Computed values

formula & symmetry & case & method & remark & result \\
\hline
ordered Hf$_{0.5}$Zr$_{0.5}$O$_{2}$ & P-1 & Rh$_{Hf}$ defect, chemically ordered alloy & DD-RSH-CAM & less sure for a partly filled d or f shell & (2-/3-) thermodynamic transition level above the valence band edge 5.12 eV; (2-/3-) thermodynamic transition level below the conduction band edge 1.41 eV; (3-/5-) thermodynamic transition level above the valence band edge 5.99 eV; (3-/5-) thermodynamic transition level below the conduction band edge 0.53 eV \\
ZrSiO4 & I41/amd & N on O's site next to P on Si's site, in its lowest form at each charge & DD-r2SCAN & not checked against measurements & (+/0) thermodynamic transition level above the valence band edge 2.44 eV; pressure coefficient of ε(+1/0) − E$_{V}$ -6 meV/GPa; ∂(E$_{CBM}$ − ε(+1/0))/∂P 33 meV/GPa \\
c-silicon & - & Bi$_{Si}$–Te$_{Si}$ pair, total magnetic moment 0 μB for q = +1 and 1 μB for q = 0 & HSE & it has rearranged away from the named sites; depends on the cell's size & (+/0) thermodynamic transition level above the valence band edge 1.06 eV; (+/0) thermodynamic transition level below the conduction band edge 0.08 eV \\
monoclinic hafnia & - & Ba$_{Hf}$–F$_{O}$ pair, on O bonded to 3 Hf at 2.08 Å on average, magnetization 0 μB per cell at charge +1 and 1 μB per cell at charge 0 & HSE & one charge is never the lowest (negative U) & (+/0) thermodynamic transition level above the valence band edge 1.44 eV; (+/0) thermodynamic transition level below the conduction band edge 4.28 eV \\
wurtzite aluminum nitride & P6$_{3}$mc & C$_{Al}$ defect, spin magnetic moments of 1 and 0 μB in charge states -2 and -3, respectively, metastable in charge state -2 & HISS & one charge is never the lowest (negative U); this method missed its lab check & (2-/3-) thermodynamic transition level above the valence band edge 5.13 eV; (2-/3-) thermodynamic transition level below the conduction band edge 1.49 eV \\